First-principles data

Formula & System & Method & Remark & C_Q (e²qQ/h) of ¹⁷O [MHz] \\
\hline
InGaZnO$_4$ (amorphous, quench rate = 3 K/ps) & O atom (bonded to 1 In, 2 Ga and 1 Zn at 1.93 to 2.46 Å), defect-free, quenched sample 7 & HSE06 on r2SCAN geometries & such values missed their lab check; a learned potential made the glass; the sign means little, as η is near 1 & -2.71 \\